First-principles data

We ran HSE12s+SOC on YSc5N6 (P-3m1) and found that its theoretical direct band gap is 2.000 eV.
When In2SSe2 (Imm2) is calculated with GGA-PBEsol, the average electron effective mass is 0.11 m0.
When Sr4SbCl5 (Immm) (with the lattice vectors of Ba4SbCl5) is calculated with evGW@r2SCAN, the theoretical band gap E_g is 3.54 eV.
We ran GGA-PBEsol on WPt5 (P-62m) (at a pressure of 3 GPa) and found that its frequency of the lowest Γ-point optical mode (negative values denote imaginary frequencies) is 82.23 cm^-1.
We ran LMBJ on ScGaCO (R-3m) and found that its hole effective mass (harmonic mean over directions) is 0.354 m0.
We ran GFN1-xTB (tight binding) on InGa3N4 (P-43m) (+2% axial strain in the [110] direction) and found that its elastic strain energy is 2.081 meV/atom and its uniaxial normal stress (compression negative) is 2.421 GPa.
When Ta5Cr (P4/mmm) is calculated with GGA-PBEsol (remark: without LO-TO splitting), the highest-frequency Γ mode without LO–TO splitting is 230 cm^-1.
When W5MoAl2 (P-4m2) is calculated with EAM (force field), the isotropic shear modulus μ (Hill approximation) is 119.3 GPa, the aggregate Young's modulus Y (VRH) is 314.0 GPa, the elastic stiffness coefficient c11 is 505.3 GPa, the elastic stiffness coefficient c12 is 180.0 GPa, the elastic stiffness coefficient c13 is 177.7 GPa and the elastic stiffness coefficient c33 is 487.5 GPa.